Simulation summary

Nb2SrBa3O9 in P-3m1, +2.4% equibiaxial strain in (0001) by r²SCAN -> lowest optical phonon at the zone centre (negative if imaginary) -91.07 cm⁻¹, mean electronic relative permittivity 4.261, long-wavelength refractive index (mean over directions) 2.064, birefringence (extraordinary less ordinary index) -0.079
BiK2LiI6 in R3 by PET-MAD-S 1.6 (machine-learned potential) -> lowest optical phonon at the zone centre (negative if imaginary) 27.67 cm⁻¹
GaIn3 in Pm-3m, same cell size and shape as Mg3Ga by r²SCAN -> lowest optical phonon at the zone centre (negative if imaginary) 71.43 cm⁻¹
ScZr3 in P4/mmm, on the lattice of YZr3 by PET-OMat-S (machine-learned potential) -> lowest optical phonon at the zone centre (negative if imaginary) 74.69 cm⁻¹
Mg3Pd6Ag2Au in C2/m, +1.6% biaxial strain in the (001) plane by EAM (force field) (remark: doubtful: it relaxed to a cell whose proportions differ from the given one's by over 8%) -> lowest optical phonon at the zone centre (negative if imaginary) 53.05 cm⁻¹
Zr2N in I41/amd by HSEsol -> lowest optical phonon at the zone centre (negative if imaginary) 168.6 cm⁻¹
Nb4MoAl in P4/mmm by GGA-PBEsol -> lowest optical phonon at the zone centre (negative if imaginary) 97.63 cm⁻¹, resistivity from phonons at 300 K (in the basal plane) 16.57 μΩ cm, resistivity from phonons at 300 K (along c) 38.18 μΩ cm, electron-phonon coupling constant λ 0.370, electrons' mean free path at 300 K 6.993 nm
Zn3Cd2STe4 in R3m by PET-MAD-S 1.6 (machine-learned potential) -> lowest optical phonon at the zone centre (negative if imaginary) 23.77 cm⁻¹
Mg2GeSe4 in Fd-3m, under an applied pressure of 3 GPa by PET-MAD-S 1.6 (machine-learned potential) -> lowest optical phonon at the zone centre (negative if imaginary) 63.17 cm⁻¹
WAlLuO6 in P312 by r²SCAN -> lowest optical phonon at the zone centre (negative if imaginary) 121.9 cm⁻¹, mean electronic relative permittivity 4.307, long-wavelength refractive index (mean over directions) 2.075, birefringence (extraordinary less ordinary index) -0.089
kotulskite (PdTe), uniaxial [1-100] strain of +1.2% by r²SCAN -> lowest optical phonon at the zone centre (negative if imaginary) 67.37 cm⁻¹
Pt3PdZr4Ge4 in P-43m by GGA-PBEsol -> lowest optical phonon at the zone centre (negative if imaginary) 100.7 cm⁻¹, birefringence (extraordinary less ordinary index) 0.000
Zr3MgN in Pmmm, under an applied pressure of 12 GPa by HSE06 -> lowest optical phonon at the zone centre (negative if imaginary) 151.8 cm⁻¹
InAlBi2 in Pmmn by r²SCAN -> lowest optical phonon at the zone centre (negative if imaginary) 12.43 cm⁻¹
Ba3CoO6 in C2/m, on the lattice of Ba3IrO6 by r²SCAN -> lowest optical phonon at the zone centre (negative if imaginary) -162.9 cm⁻¹
BaAg2Br8 in I422, +2% uniaxial strain along [110] by PET-MAD-S 1.6 (machine-learned potential) (remark: doubtful: it relaxed to a cell whose proportions differ from the given one's by over 8%) -> lowest optical phonon at the zone centre (negative if imaginary) 21.81 cm⁻¹